r2SCAN+rVV10 run on MoNb2HfN4 (P2/m, #10) finished: density of states within about 0.2 eV of the Fermi level = 0.247 states/eV per atom
r²SCAN run on MoReO6 (P4/mmm, #123), -1% biaxial strain in the (001) plane finished: density of states within about 0.2 eV of the Fermi level = 0.153 states/eV per atom, energy relative to the unstrained cell = 5.462 meV/atom, mean in-plane stress, positive in tension = -6.946 GPa
optB88-vdW run on MoNbS4 (P-6m2, #187) finished: density of states within about 0.2 eV of the Fermi level = 0.443 states/eV per atom
LDA+SOC run on Cu2La (P6/mmm, #191), at 4.5 GPa finished: density of states within about 0.2 eV of the Fermi level = 0.602 states/eV per atom, mean Fermi velocity = 5.308 10⁵ m/s
GGA-PBEsol run on aluminum antimonide (AlSb) (Pmmn, #59), -0.8% biaxial strain in the (100) plane finished: density of states within about 0.2 eV of the Fermi level = 0.471 states/eV per atom, mean Fermi velocity = 7.277 10⁵ m/s, energy relative to the unstrained cell = 0.789 meV/atom, mean in-plane stress, positive in tension = -0.805 GPa
GGA-PBE run on delta′-niobium nitride (P63/mmc, #194) finished: density of states within about 0.2 eV of the Fermi level = 0.205 states/eV per atom, mean Fermi velocity = 4.499 10⁵ m/s
rSCAN run on Ru3Mo2 (P-3m1, #164) finished: density of states within about 0.2 eV of the Fermi level = 0.938 states/eV per atom
SCAN run on Sn2Si3CGe4 (Imm2, #44), +2% biaxial strain in the (001) plane finished: density of states within about 0.2 eV of the Fermi level = 0.097 states/eV per atom
GGA-PBEsol run on NbV2TaSi4 (Pmmm, #47), at 4 GPa finished: density of states within about 0.2 eV of the Fermi level = 0.620 states/eV per atom
rev-vdW-DF2 run on NbCoSe4 (P-6m2, #187), -1.5% biaxial strain in the (0001) plane finished: density of states within about 0.2 eV of the Fermi level = 0.725 states/eV per atom, energy relative to the unstrained cell = 5.136 meV/atom, mean in-plane stress, positive in tension = -2.838 GPa
AM05 run on ThAu2 (P6/mmm) finished: density of states within about 0.2 eV of the Fermi level = 0.593 states/eV per atom, mean Fermi velocity = 5.008 10⁵ m/s
GGA-PBEsol run on Zr2HfSe6 (P-3m1, #164), at 2 GPa (remark: doubtful) finished: density of states within about 0.2 eV of the Fermi level = 0.408 states/eV per atom
r²SCAN run on Nd2CuO4-type PdLa2O4 (remark: doubtful) finished: density of states within about 0.2 eV of the Fermi level = 0.257 states/eV per atom
GGA-PBEsol run on TiTaRu2 (P4/mmm), +1% uniaxial strain along [001] finished: density of states within about 0.2 eV of the Fermi level = 0.780 states/eV per atom, mean Fermi velocity = 3.317 10⁵ m/s, energy relative to the unstrained cell = 0.566 meV/atom, uniaxial stress, positive in tension = 1.699 GPa
PBE+D3(BJ) run on ZrSnS4 (P2/m), at 4 GPa finished: density of states within about 0.2 eV of the Fermi level = 0.084 states/eV per atom
GGA-PBEsol run on CdSiF6 (P4/mmm, #123) finished: density of states within about 0.2 eV of the Fermi level = 0.086 states/eV per atom
GGA-PBEsol run on TaNb2TiSi4 (Pmm2, #25) finished: density of states within about 0.2 eV of the Fermi level = 0.455 states/eV per atom
GGA-PBE run on La2GaAl2As (Imm2) finished: density of states within about 0.2 eV of the Fermi level = 0.244 states/eV per atom
LDA run on VTi2S2Se4 (P3m1, #156), +1.5% uniaxial strain along [1-100], other dimensions held finished: density of states within about 0.2 eV of the Fermi level = 0.397 states/eV per atom, spin polarisation near the Fermi level = 15.20 %, largest spin moment on one atom = 0.925 μB
revPBE+D3(BJ) run on Ge2SiC (P-4m2, #115), +1% biaxial strain in the (001) plane finished: density of states within about 0.2 eV of the Fermi level = 0.042 states/eV per atom, energy relative to the unstrained cell = 2.016 meV/atom, mean in-plane stress, positive in tension = 1.963 GPa
LAK run on CdGe2CuO4 (P4mm, #99), at 1 GPa finished: density of states within about 0.2 eV of the Fermi level = 0.129 states/eV per atom
GGA-PBE run on Ru3LaSi2 (P6/mmm, #191), +4.5% biaxial strain in the (0001) plane finished: density of states within about 0.2 eV of the Fermi level = 0.521 states/eV per atom, energy relative to the unstrained cell = 14.91 meV/atom, mean in-plane stress, positive in tension = 1.426 GPa
r²SCAN run on Ni4GeSi3 (Pm, #6), +3.38% shear strain between [001] and [100] finished: density of states within about 0.2 eV of the Fermi level = 0.282 states/eV per atom
optB88-vdW run on NbTa2Hf2C5 (R-3m, #166), +1% biaxial strain in the (0001) plane finished: density of states within about 0.2 eV of the Fermi level = 0.263 states/eV per atom